DFT results

Ni2Ga(10-12) surface (No. 194), spin-unpolarized by r²SCAN => γ_surf 1.80 J m⁻²